Compound & Case & Functional & Remark & Result \\
\hline
low-density a-InGaZnO4 model with ρ = 5.53 g·cm⁻³ & Zn atom (bonded to 4 O; to 5 O without the defect; 3.42 Å from the defect) at an O vacancy holding one H (charge -1; as H on metal; the missing O was bonded to 2 In, 1 Ga and 1 Zn; nearest metals Zn at 1.6 Å, In at 2.0 Å, In at 2.7 Å, Ga at 3.3 Å and Zn at 3.4 Å) & LAK on r2SCAN geometries & such values missed their lab check; a learned potential made the glass; metals trap two of the electrons, and in HSE06 such forms are almost never as stable as charge +1; includes a lasting rearrangement of the glass; the sign means little, as η is near 1 & quadrupole coupling C_Q of ⁶⁷Zn -21.0 MHz \\
Si–O bond cleavage in Si(OH)3-OSiH3 (a cluster model of SiO2) by HCl in aqueous solution & 3 additional explicit water molecules, 1 M preassociated etchant, associative pathway & r2SCAN-D4/SMD//B3LYP-D4 & this method missed its lab check & Gibbs energy barrier at 25 °C (largest rise from the reactants or any minimum reached first) 94.2 kJ/mol; log10 of the Eyring rate per bond in s⁻¹ (25 °C, 1 mol/L of preassociated etchant) -3.7 \\
the gas-phase dissociation nHexNH2 → CH3CH2CH2CH2CH2CH2NH + H & parent molecule: hexylamine & ωB97M-V//ωB97X-D3(BJ) & not checked against measurements & bond dissociation energy at 0 K 4.21 eV \\
H + F system (two neutral atoms in free space) & head-on approach along the lowest potential curve found, at the stated c.m. energy & scalar-relativistic Hartree-Fock & not checked against measurements & distance of closest approach (at 1 eV) 0.632 Å; distance of closest approach (at 3 eV) 0.600 Å; distance of closest approach (at 10 eV) 0.529 Å; distance of closest approach (at 30 eV) 0.4278 Å; distance of closest approach (at 100 eV) 0.296 Å; distance of closest approach (at 300 eV) 0.179 Å \\
orthorhombic antimony selenide & substitutional B impurity at the Sb site (B_Sb), Wyckoff 4c, CN = 6 (Se), d_avg = 2.95 Å & r2SCAN+rVV10 & - & Bader charge of the B atom (defect charge 0) 0.91 e; Bader charge of the B atom (defect charge -2) 0.92 e \\
cleavage of the Y–O bond by H2O2 (O–O bond retained) in water for the Y(OH)2(H2O)-OY(OH)2(H2O) cluster model of Y2O3 & with 3 extra explicit water molecules and 1 M etchant, route where the new group first attaches to the metal & ωB97M-V/C-PCM//B3LYP-D4 & this method missed its lab check; the metal has fewer neighbors than in many solids, so may react far more easily than its film; the metal may hold too few waters; ωB97M-V's barriers on metals are below measured ones; forms with a further bridge, which can be much lower, were left out & Gibbs energy barrier at 25 °C (largest rise from the reactants or any minimum reached first) 66.6 kJ/mol; log10 of the Eyring rate per bond in s⁻¹ (25 °C, 1 mol/L of etchant) 1.1 \\
gas-phase oxidative addition NbCp(CO)3 + SiH4 → NbH(SiH3)Cp(CO)3 & - & ωB97M-V//ωB97X-D3(BJ) & - & Eckart tunneling factor at the highest transition state (100 °C) 1; Eckart tunneling factor at the highest transition state (200 °C) 1; Eckart tunneling factor at the highest transition state (300 °C) 1; Eckart tunneling factor at the highest transition state (400 °C) 1 \\
dissociative ionization of gaseous TeO2Cl2 by electron impact to give rearranged TeO2Cl⁺, neutral Cl and 2 outgoing electrons & - & r2SCAN-D4//ωB97X-D3(BJ) & not checked against measurements & thermochemical threshold energy at 0 K 11.81 eV \\
gaseous IrH2 & name: iridium dihydride & PBE0-D3(BJ)//ωB97X-D3(BJ) & not checked against measurements; a ground state's spin is unsure & adiabatic electron affinity 0.82 eV; anion vertical detachment energy 0.81 eV \\
gas-phase ion-pair formation e⁻ + CF3CF=CHF → CF3CFCF⁺ (rearranged) + H⁻ + e⁻ & parent molecule: (Z)-1,2,3,3,3-pentafluoropropene & B2GP-PLYP-D3(BJ)//ωB97X-D3(BJ) & not checked against measurements & thermochemical threshold energy at 0 K 11.78 eV \\
one Hf atom on a perfect, vacancy-free 1H-MoSe2 ML sheet (freestanding) & - & rev-vdW-DF2 on r2SCAN+rVV10 geometries & not checked against measurements; the top is a crossing of two electronic states; a lower path may be missing; a trap on the path costs more to leave; the highest hop lies on one face, not in the crossing; assumes that the spin changes freely & barrier to pass through the sheet from where it lands 0.26 eV \\
adsorbed B atom on Ru(10-11) & - & RPBE//rev-vdW-DF2 & the same calculation in rev-vdW-DF2 missed its lab check & formation energy (against BH3(g) and H2(g)) -1.93 eV \\